First-principles data

| formula | symmetry | system | method | remark | result |
|---|---|---|---|---|---|
| In8GaBi2 | Immm | (001) surface, 8.1 Å film | HSE06 | - | density of states within about 0.2 eV of the Fermi level 0.500 states/eV per atom |
| YIrSn(001) surface | Pnma, no. 62 | 4.0 Å film | HSE06 | - | density of states within about 0.2 eV of the Fermi level 0.231 states/eV per atom |
| CaMg3Zn | P21/m | - | HISS | - | density of states within about 0.2 eV of the Fermi level 0.411 states/eV per atom |
| CoPd2(001) surface | C2/m, no. 12 | 11.9 Å film | HSE03 | - | density of states within about 0.2 eV of the Fermi level 0.295 states/eV per atom; spin polarisation near the Fermi level -27.27 %; largest spin moment on one atom 2.447 μB |
| MgVGe(100) surface | P4/nmm, no. 129 | 5.7 Å film | PBEsol | - | density of states within about 0.2 eV of the Fermi level 0.843 states/eV per atom; spin polarisation near the Fermi level 8.66 %; largest spin moment on one atom 0.779 μB |
| Co3Si(101) surface | I4/mcm, no. 140 | 4.0 Å film | PBEsol | - | density of states within about 0.2 eV of the Fermi level 1.248 states/eV per atom; spin polarisation near the Fermi level -68.38 %; largest spin moment on one atom 1.414 μB |
| Mg3ScNi4 | P4/mmm | (110) surface, 6.5 Å film | r2SCAN+rVV10 | - | density of states within about 0.2 eV of the Fermi level 0.551 states/eV per atom |
| BaAl2Ge2 | I4/mmm, no. 139 | - | vdW-DF-cx | - | density of states within about 0.2 eV of the Fermi level 0.226 states/eV per atom |
| Pd8Zn2Sb(110) surface | C2/m, no. 12 | 11.6 Å film | HSE06 | - | density of states within about 0.2 eV of the Fermi level 0.310 states/eV per atom |
| Ni2ZrGe2(100) surface | P4/nmm, no. 129 | 5.7 Å film | r2SCAN | - | density of states within about 0.2 eV of the Fermi level 0.707 states/eV per atom |
| La3FeC3(001) surface | Cmcm, no. 63 | 10.9 Å film | HSE12s | - | density of states within about 0.2 eV of the Fermi level 0.395 states/eV per atom; spin polarisation near the Fermi level 11.43 %; largest spin moment on one atom 2.290 μB |
| RuPtNi3Al5(110) surface | P4mm, no. 99 | 8.4 Å film | vdW-DF2 | - | density of states within about 0.2 eV of the Fermi level 0.514 states/eV per atom |
| Mg2Ag3In(11-20) surface | P-3m1, no. 164 | 4.7 Å film | r2SCAN | doubtful | density of states within about 0.2 eV of the Fermi level 0.331 states/eV per atom |
| MgWRh2(110) surface | P4/mmm, no. 123 | 10.1 Å film | r2SCAN+SOC | - | density of states within about 0.2 eV of the Fermi level 0.583 states/eV per atom |
| MgPt5Ag2 | I4/mmm | (100) surface, 9.8 Å film | WC | - | density of states within about 0.2 eV of the Fermi level 0.753 states/eV per atom |
| BaLaSi2 | Cmcm, no. 63 | - | HSE06 | - | density of states within about 0.2 eV of the Fermi level 0.562 states/eV per atom |
| HfZrRuRh | F-43m | (110) surface, 9.1 Å film | HISS+SOC | - | density of states within about 0.2 eV of the Fermi level 0.356 states/eV per atom |
| ScHfCoZn | P4mm, no. 99 | - | r2SCAN | - | density of states within about 0.2 eV of the Fermi level 0.559 states/eV per atom; mean Fermi velocity 3.509 10⁵ m/s; spin polarisation near the Fermi level 14.55 %; largest spin moment on one atom 1.440 μB |
| MgIn2As2 | - | thin film exposing the (10-10) face, about 10 Å thick (on the ordered crystal's own axes), with Tl for the outermost In | WC | - | density of states within about 0.2 eV of the Fermi level 0.609 states/eV per atom |
| Y2RhSi2(010) surface | C2/m, no. 12 | 4.2 Å film | PBEsol | - | density of states within about 0.2 eV of the Fermi level 0.773 states/eV per atom |
| Cr2Pd2C | R-3m | (10-11) surface, 9.6 Å film | PBEsol | - | density of states within about 0.2 eV of the Fermi level 1.011 states/eV per atom; spin polarisation near the Fermi level 12.29 %; largest spin moment on one atom 1.678 μB |
| Ir5Rh4(010) surface | Immm, no. 71 | 8.1 Å film | HISS | - | density of states within about 0.2 eV of the Fermi level 0.880 states/eV per atom |
| Nb3Au2(110) surface | I4/mmm, no. 139 | 9.5 Å film | vdW-DF2 | - | density of states within about 0.2 eV of the Fermi level 0.759 states/eV per atom |
| CaRh2GeP(100) surface | I4mm, no. 107 | 10.1 Å film | r2SCAN+D3(BJ) | - | density of states within about 0.2 eV of the Fermi level 0.498 states/eV per atom |